Calculated properties

According to r²SCAN+rVV10, Rb2SiTe3 (C2/m) has a crystal density of 4.01 g/cm³, a decomposition energy ΔE_d (compound minus competing phases) of 10 meV atom⁻¹ and a cohesive energy of 3.12 eV atom⁻¹.
At the r²SCAN+rVV10 with independent particles and HSE06's gap, where absorption reaches 1 per μm level, SnICl (Pnma) shows an optical absorption edge taken at α = 1 μm⁻¹ of 3.18 eV.
According to r2SCAN, RbTlTi2O5 (Cm) has a mean atomic volume of 16.4 Å³ per atom.
According to PBE, ZrPH (P-6m2) has a crystal density of 5.27 g/cm³, a decomposition energy ΔE_d (compound minus competing phases) of -107 meV atom⁻¹, a cohesive energy of 5.04 eV atom⁻¹ and a density of states at the Fermi level of 0.01 per eV per atom.
Experimentally, Bi4SnSe7 (trigonal) has a density of 7.324 g/cm³ (calculated from X-ray cell). According to r²SCAN+rVV10, Bi4SnSe7 (P-3m1) has a crystal density of 7.27 g/cm³, a decomposition energy ΔE_d (compound minus competing phases) of 6 meV atom⁻¹ and a cohesive energy of 3.15 eV atom⁻¹.
At the r²SCAN+rVV10 level, K2NiP (P-6m2) shows a ΔH_f of -0.34 eV atom⁻¹.
At the r²SCAN with independent particles and HSE06's gap, where absorption reaches 1 per μm level, vacancy-ordered double perovskite Cs2PdBr6 (Fm-3m) (gap: HSE06, wavelength: 589, thickness: 500) (remark: by direct transitions alone, 0.53 eV above the indirect gap) shows an optical absorption edge taken at α = 1 μm⁻¹ of 2.17 eV.
At the r2SCAN level, VH2BO5 (Cc) shows a ΔH_f of -2.00 eV atom⁻¹.